1. Y₂IrNiB₂N₂ (P4̄m2, tetragonal), neutral iridium vacancy, 32-atom simulation cell, with respect to the elemental phases: DFT (PBEsol) formation energy 3.3 eV
2. Sb₃Se₄ (R3̄m, rhombohedral), neutral antimony vacancy (site 1 of 2), 49-site supercell, μ_Se at the Se-rich limit: HSE06+D3(BJ) (remark: doubtful: it includes the strain energy of another functional's geometry) formation energy -1.5 eV